Calculated properties

Crystal & Space group & System & Method & Remark & Result \\
\hline
CeNi2Al3 & P6/mmm & Lu substituting for Ce, 1 in 6 & optB88-vdW & - & D(E) averaged from about 0.4 eV below to about 0.4 eV above E$_{F}$ 1.447 states/eV per atom \\
Au$_{8}$ZnAl$_{2}$ & P$\bar{1}$, triclinic & - & HSE & - & D(E) averaged from about 0.4 eV below to about 0.4 eV above E$_{F}$ 0.208 states/eV per atom \\
Y$_{8}$Ge$_{5}$S & I$\bar{4}$, tetragonal & - & DFT-LDA & - & D(E) averaged from about 0.4 eV below to about 0.4 eV above E$_{F}$ 0.680 states/eV per atom \\
ScRu$_{6}$P$_{4}$ & P$\bar{6}$m2, hexagonal & neutral ruthenium-site vacancy ($\mathrm{V_{Ru}}$) (4-fold site), 33-atom cell & rMS-RPBEl & - & D(E) averaged from about 0.4 eV below to about 0.4 eV above E$_{F}$ 0.480 states/eV per atom \\
BaPtN & P42/mmc & - & WC & - & D(E) averaged from about 0.4 eV below to about 0.4 eV above E$_{F}$ 0.299 states/eV per atom \\
Mo$_{10}$Si$_{5}$P & C2, monoclinic & neutral silicon antisite on the molybdenum site ($\mathrm{Si_{Mo}}$) (6-fold site), 32-atom cell & HSE & - & D(E) averaged from about 0.4 eV below to about 0.4 eV above E$_{F}$ 0.538 states/eV per atom \\
Cd4SnS5 & I4/mmm & - & optB88-vdW & - & D(E) averaged from about 0.4 eV below to about 0.4 eV above E$_{F}$ 0.106 states/eV per atom \\
Pt$_{3}$Ag$_{2}$ & R$\bar{3}$m, rhombohedral & - & r²SCAN & - & D(E) averaged from about 0.4 eV below to about 0.4 eV above E$_{F}$ 0.759 states/eV per atom \\
LaRhSn$_{2}$ & R$\bar{3}$m, rhombohedral & palladium-for-rhodium substitution ($\mathrm{Pd_{Rh}}$), 1 in 8 & GGA-PBEsol & - & D(E) averaged from about 0.4 eV below to about 0.4 eV above E$_{F}$ 0.499 states/eV per atom \\
Ba4TiRu3O12 & R-3m & - & r²SCAN & - & D(E) averaged from about 0.4 eV below to about 0.4 eV above E$_{F}$ 0.295 states/eV per atom; spin polarisation of the electronic states near the Fermi level -51.56 %; largest single-site spin moment (m$_{max}$) 0.999 μ_B \\
Ir5Co7 & Pmm2 & - & r²SCAN & - & D(E) averaged from about 0.4 eV below to about 0.4 eV above E$_{F}$ 0.884 states/eV per atom; spin polarisation of the electronic states near the Fermi level -35.80 %; largest single-site spin moment (m$_{max}$) 2.065 μ_B \\
Zr3Ru4Ga & P4/mmm & neutral Ga vacancy, 32-atom cell & MS1 & - & D(E) averaged from about 0.4 eV below to about 0.4 eV above E$_{F}$ 0.415 states/eV per atom \\
Mo$_{4}$RuRh$_{7}$Co$_{4}$ & Fmm2, orthorhombic & - & HSE & - & D(E) averaged from about 0.4 eV below to about 0.4 eV above E$_{F}$ 0.625 states/eV per atom; mixing enthalpy with respect to Pmm2 MoRu$_{2}$Co and Pmm2 MoRh$_{2}$Co 194.5 meV atom⁻¹ \\
FePt$_{4}$PdP & P4/mmm, tetragonal & neutral palladium-site vacancy ($\mathrm{V_{Pd}}$), 28-atom cell & r²SCAN & not the ground state & D(E) averaged from about 0.4 eV below to about 0.4 eV above E$_{F}$ 0.529 states/eV per atom; spin polarisation of the electronic states near the Fermi level -50.52 %; net spin magnetization integrated over the cell 18.61 μ_B; largest single-site spin moment (m$_{max}$) 3.663 μ_B \\
WPd$_{3}$Cu$_{2}$ & P4/mmm, tetragonal & cobalt-for-copper substitution ($\mathrm{Co_{Cu}}$), 1 in 8 & HISS & - & D(E) averaged from about 0.4 eV below to about 0.4 eV above E$_{F}$ 0.350 states/eV per atom; spin polarisation of the electronic states near the Fermi level -0.41 %; net spin magnetization integrated over the cell 3.039 μ_B; largest single-site spin moment (m$_{max}$) 2.705 μ_B \\
Ba$_{2}$Mg$_{3}$In$_{4}$Al & P$\bar{4}$m2, tetragonal & lead-for-indium substitution ($\mathrm{Pb_{In}}$) (site 3 of 3), 1 in 16 & r2SCAN+rVV10+SOC & - & D(E) averaged from about 0.4 eV below to about 0.4 eV above E$_{F}$ 0.395 states/eV per atom \\
TaPd$_{2}$ & Immm, orthorhombic & titanium-for-tantalum substitution ($\mathrm{Ti_{Ta}}$), 1 in 9 & r2SCAN+SOC & - & D(E) averaged from about 0.4 eV below to about 0.4 eV above E$_{F}$ 0.567 states/eV per atom \\
Ta$_{3}$NbNi$_{4}$ & I4mm, tetragonal & - & r²SCAN & - & D(E) averaged from about 0.4 eV below to about 0.4 eV above E$_{F}$ 0.536 states/eV per atom; modulus of rigidity (Hill average) 83.92 GPa; Young's modulus (Voigt–Reuss–Hill average) 223.6 GPa; mixing enthalpy with respect to P4/nmm TaNi and P4/nmm NbNi 0.389 meV atom⁻¹; ν$_{VRH}$ 0.332; polycrystalline longitudinal sound velocity 5.138 km s⁻¹ \\
MgWRh6 & P4/mmm & neutral Rh vacancy (site 1 of 2), 32-atom cell & HISS & - & D(E) averaged from about 0.4 eV below to about 0.4 eV above E$_{F}$ 0.484 states/eV per atom \\
Ir$_{3}$PtGe$_{4}$ & Pm, monoclinic & neutral iridium-site vacancy ($\mathrm{V_{Ir}}$) (site 1 of 3), 32-atom cell & HSE & - & D(E) averaged from about 0.4 eV below to about 0.4 eV above E$_{F}$ 0.236 states/eV per atom \\
YAlSi & P31m, trigonal & neutral silicon-site vacancy ($\mathrm{V_{Si}}$) (next to 3 Al and 6 Y), 27-atom cell & HSE & - & D(E) averaged from about 0.4 eV below to about 0.4 eV above E$_{F}$ 0.418 states/eV per atom \\
Hf$_{2}$Ta$_{2}$V$_{3}$C$_{7}$ & R3m, rhombohedral & nitrogen-for-carbon substitution ($\mathrm{N_{C}}$) (site 5 of 7), 14.3% N & GGA-PBEsol & - & D(E) averaged from about 0.4 eV below to about 0.4 eV above E$_{F}$ 0.371 states/eV per atom \\
NbW$_{3}$S$_{6}$Se$_{2}$ & Imm2, orthorhombic & neutral sulfur-site vacancy ($\mathrm{V_{S}}$) (next to 1 Nb and 2 W), 24-atom cell & rev-vdW-DF2 & - & D(E) averaged from about 0.4 eV below to about 0.4 eV above E$_{F}$ 0.285 states/eV per atom \\
V$_{15}$PbAl$_{8}$C$_{8}$ & P3m1, trigonal & - & OFR2 & - & D(E) averaged from about 0.4 eV below to about 0.4 eV above E$_{F}$ 0.562 states/eV per atom \\
LaIrPdAs2 & P4/nmm & - & BEEF-vdW & - & D(E) averaged from about 0.4 eV below to about 0.4 eV above E$_{F}$ 0.489 states/eV per atom \\
CaCuAl & P31m, trigonal & - & HSE12s & - & D(E) averaged from about 0.4 eV below to about 0.4 eV above E$_{F}$ 0.410 states/eV per atom \\
TiHfCN & Pmm2 & Sn substituting for Ti (next to 2 C and 4 N), 1 in 8 & r²SCAN & - & D(E) averaged from about 0.4 eV below to about 0.4 eV above E$_{F}$ 0.275 states/eV per atom \\
PdAl2 & Pnma & Ge substituting for Al (10-fold site), 1 in 16 & GGA-PBEsol & - & D(E) averaged from about 0.4 eV below to about 0.4 eV above E$_{F}$ 0.250 states/eV per atom \\
VRh6Ga & P4/mmm & Ru substituting for Rh (next to 8 Rh and 4 V), 1 in 24 & HSE & - & D(E) averaged from about 0.4 eV below to about 0.4 eV above E$_{F}$ 0.549 states/eV per atom \\
Ca$_{2}$PdCuAl$_{4}$ & Amm2, orthorhombic & neutral palladium-site vacancy ($\mathrm{V_{Pd}}$), 32-atom cell & HSE & - & D(E) averaged from about 0.4 eV below to about 0.4 eV above E$_{F}$ 0.323 states/eV per atom \\
Ba$_{2}$Cu$_{4}$SnGe$_{3}$ & P$\bar{4}$m2, tetragonal & neutral germanium-site vacancy ($\mathrm{V_{Ge}}$) (4-fold site), 30-atom cell & r2SCAN+SOC & - & D(E) averaged from about 0.4 eV below to about 0.4 eV above E$_{F}$ 0.495 states/eV per atom \\
Fe$_{3}$Co$_{2}$Ga & C2/m, monoclinic & - & HSE & - & D(E) averaged from about 0.4 eV below to about 0.4 eV above E$_{F}$ 0.320 states/eV per atom; spin polarisation of the electronic states near the Fermi level -28.83 %; largest single-site spin moment (m$_{max}$) 3.162 μ_B \\